DFT results

compound, symmetry, theory, result, experiment
ordered Hf0.3125Ti0.6875O2, I-4m2, r²SCAN+rVV10, density 5.51 g/cm³; energy above competing phases 43 meV/atom; cohesive energy 7.21 eV/atom, -
F3 O3 Se1 Ta1, R-3, r²SCAN+rVV10, density 5.36 g/cm³; energy above competing phases 46 meV/atom; cohesive energy 5.14 eV/atom, -
B6 Cd4 Hf4 In1, P3m1, r2SCAN, density 10.21 g/cm³; cohesive energy 5.27 eV/atom; states at Fermi level 0.203 per eV per atom, -
Al1 Cs1 N5 Si2 Ta1, P3, r²SCAN+rVV10, density 4.24 g/cm³; energy above competing phases 68 meV/atom; cohesive energy 5.89 eV/atom; states at Fermi level 0.22 per eV per atom, -
Be1 Se4 Zn3, P-43m, r2SCAN, density 5.09 g/cm³; energy above competing phases 17 meV/atom; cohesive energy 3.15 eV/atom, -
Br6 Mg2 Sr1, P-31m, r2SCAN, density 3.75 g/cm³; energy above competing phases 27 meV/atom; cohesive energy 3.39 eV/atom, -
Fe26 Pt3, R3m, r2SCAN, density 9.36 g/cm³; energy above competing phases 125 meV/atom; cohesive energy 4.76 eV/atom; states at Fermi level 0.73 per eV per atom, -
Cu5 O23 Ru1 V6 Zn1, P2_1, r²SCAN+U+rVV10, density 4.64 g/cm³; energy above competing phases 117 meV/atom, -
rock-salt InN, Fm-3m, r2SCAN, density 8.48 g/cm³; cohesive energy 3.52 eV/atom, "InN (P63mc): cohesive energy 3.86 eV per atom (heats of formation); InN (wurtzite, P63mc): density 6810 kg/m³ (300 K)"
Bi4 Ca1 Gd4 O13, C2/m, r2SCAN, density 6.96 g/cm³; energy above competing phases 54 meV/atom; cohesive energy 5.46 eV/atom, -
Nd4O5Te, P-3m1, HSE06, density 7.20 g/cm³; energy above competing phases 75 meV/atom, -
Ca2BiScO6, P21/c, PBEsol, density 5.60 g/cm³; energy above competing phases -20 meV/atom, -